Simulation summary

According to HSE06, ZrNiAgSi2 (I-4m2, tetragonal) has a calculated bandgap of 0.00 eV. According to mTASK, Ba2SrZr2TiO9 (P-3m1, trigonal) has an average electron effective mass of 0.73 m₀.